At the DFT (LDA) level, the vanadium molybdenum nitride VMoN2 (Pmma) shows a DOS near EF (about ±0.2 eV) of 0.497 states/eV per atom.
According to DFT-r2SCAN, the Fe-Ir compound Fe4Ir (I4/m) (-1.2% biaxial strain parallel to (100)) has a DOS near EF (about ±0.2 eV) of 0.530 states/eV per atom, a spin polarization P close to the Fermi level of 11.37 % and a highest spin magnetic moment among all atomic sites of 2.775 μB.